Simulation summary

MnMgO3 ilmenite; HSE06; optical dielectric constant: 4.87; lowest zone-centre optical mode frequency: 258 cm⁻¹; highest optical phonon frequency for q → 0 including the nonanalytic term: 763 cm⁻¹
VNbO5 [Pnma]; r2SCAN; optical dielectric constant: 4.83; lowest zone-centre optical mode frequency: -38 cm⁻¹; highest optical phonon frequency for q → 0 including the nonanalytic term: 1049 cm⁻¹